Within DFT-HSE06, Rh2AgSc3Ge3 in Amm2 (remark: doubtful: the cell and its end members may not have kept one structure) is found to have an excess enthalpy over a mechanical mixture of P-62m ScRhGe and P-62m ScAgGe of 39.12 meV/atom.